Compound  Case  Method  Remark  log10(k$_{1}$/s⁻¹), forward step, T = 200 °C  log10(k$_{1}$/s⁻¹), forward step, T = 300 °C  log10(k$_{1}$/s⁻¹), forward step, T = 400 °C  log10(k$_{rev}$/s⁻¹) at 300 °C, per site at unit coverages
CHC* → CH* + C* on I-precovered Ru(0001) (5.9 I/nm²)  1.02 nm² cell  harmonic transition-state theory on r²SCAN+rVV10//rev-vdW-DF2  the same calculation in rev-vdW-DF2 missed its lab check on clean surfaces' barriers  0.6  2.7  4.2  -0.8